Computed values

According to transition-state theory on optB88-vdW//r2SCAN+rVV10, the reaction Ru(EtCp)2 → Ru(EtCp)* + EtCp* (Ru(EtCp)2 = bis(ethylcyclopentadienyl)ruthenium) at a full inhibitor layer of acetic acid (bound by AcOH → C2H3O2* + ½ H2; 6.7 per nm²), less one molecule per cell, on bare Cu(111) (1.48 nm² cell, gas at 10 Pa) (remark: not checked against measurements; an unconfirmed saddle; the inhibitors move aside, over an unknown barrier; with estimated vibrations) has a lg(k/s⁻¹) for the reaction starting from the adsorbed state, 250 °C of -19.0.
At the r2SCAN-D4//ωB97X-D3(BJ) level, gaseous Ge(OH)(Me-amd) (name: (N,N'-dimethylacetamidinato)(hydroxo)germanium) (remark: not checked against measurements) shows a vertical ionization potential of 7.88 eV, an adiabatic IP of 7.39 eV, an AEA with rearrangement upon electron attachment of 0.14 eV and a vertical detachment energy of the rearranged anion of 1.08 eV.
At the ωB97M-V//ωB97X-D3(BJ) level, gaseous SnF4(thf) (name: tetrafluoro(tetrahydrofuran)tin) shows an O(2p) character of the hole left by vertical ionisation of 58 %, a H(1s) character of the hole left by vertical ionisation of 22 %, a C(2p) character of the hole left by vertical ionisation of 15 % and a root-mean-square orbital radius r_rms of the electron removed by vertical ionization of 1.6 angstrom.
According to transition-state theory on r2SCAN+rVV10, the reaction OctSH → C8H17S* + H* (by S-H scission, opening one of the surface's Si-O bonds; OctSH = 1-octanethiol) on a-SiO2 with an OH site density of 4.1 sites/nm² (supercell area 2.90 nm², p_gas = 10 Pa) (remark: this method missed its lab check on sticking probabilities; a lower path may exist; one patch of a glass that a learned potential made; the slab has a lower form; with estimated vibrations) has an Arrhenius activation energy referenced to the adsorbed state at 250 °C of 1.72 eV, a log10 of the first-order pre-exponential factor for reaction of the adsorbed species in s⁻¹ at 250 °C of 12.0, a lg(k/s⁻¹) for the reaction starting from the adsorbed state, 250 °C of -4.6, a log10 of the backward rate constant (s⁻¹) at 250 °C of 2.4 and a log10 of the forward turnover frequency in s⁻¹ at 250 °C, neglecting the reverse reaction of -9.9.
According to r2SCAN+rVV10, the reaction Si-N + NH3 → Si-NH2 + H-N of one molecule with one Si-N bond in a-SiCN:H with 39 at.% H (modeled as Si36N22C28H54) (at one 1.72 Å bond picked as typical, with the attacked Si bonded to 2 N and 2 C, and the leaving N to 3 Si at angles of 113° and 121° to the bond, at the transition state) (remark: the glass is a bond-switching model; the attacked bond doesn't fully break; a higher saddle may lie on the way) has an imaginary vibrational frequency with the remaining glass atoms frozen of 908 cm⁻¹, a leaving-group distance d(Si–N_lg) at the attacked Si of 1.88 angstrom, a d(Si–N) between the attacked atom and the N from the molecule of 1.98 angstrom, a d(N_molecule–H_transferred) of 1.47 angstrom and a d(N_leaving–H_transferred) of 1.18 angstrom.
According to HSE06 on r2SCAN geometries, an O atom (neighbours Ga at 1.87 Å (which has 4 O), Ga at 1.91 Å (4 O), Ga at 1.95 Å (4 O); 2.6 Å from the defect) at an O vacancy (charge +1; the missing O was bonded to 3 Ga; nearest metals Ga at 1.7 Å, Ga at 2.0 Å, Ga at 2.1 Å, Ga at 2.8 Å and Ga at 3.4 Å) in In-Ga-Zn oxide (amorphous, 1:4:1 metal atomic ratio) (remark: not checked against measurements; a learned potential made the glass; this form is never the stable one in HSE06) has a ¹⁷O isotropic hyperfine coupling constant of -43.6 MHz, a smallest-magnitude principal component of the oxygen-17 hyperfine interaction of -35.5 MHz, an oxygen-17 principal hyperfine parameter A of intermediate magnitude of -35.9 MHz and a ¹⁷O hyperfine coupling A_zz (largest-magnitude principal value) of -59.4 MHz.
According to a collision-limit estimate on CCSD(T)//PBE0-D3(BJ), the gas-phase reaction Sn(OH)4 → Sn(OH)3 + OH (remark: not checked against measurements) has a common logarithm of an upper bound on the high-pressure-limit rate constant in s⁻¹ at 200 °C of -23.2, a common logarithm of an upper bound on the high-pressure-limit rate constant in s⁻¹ at 300 °C of -16.0 and a common logarithm of an upper bound on the high-pressure-limit rate constant in s⁻¹ at 400 °C of -11.0.
According to transition-state theory on r2SCAN+rVV10, the reaction MoCl5 → MoCl4* + Cl* at a full inhibitor layer of aniline (bound by aniline → C6H6N* + ½ H2; 1.9 per nm²) on clean Ru(0001) surface (supercell area 1.57 nm², p_gas = 10 Pa) (remark: not checked against measurements; an unconfirmed saddle; other bonds change too; the inhibitors move aside, over an unknown barrier; with estimated vibrations) has a common logarithm of the net per-site reaction rate in s⁻¹ at 250 °C, competition from other reactions ignored of 4.1, a common logarithm of the net per-site reaction rate in s⁻¹ at 400 °C, competition from other reactions ignored of 4.1 and a common logarithm of the net per-site reaction rate in s⁻¹ at 550 °C, competition from other reactions ignored of 4.0.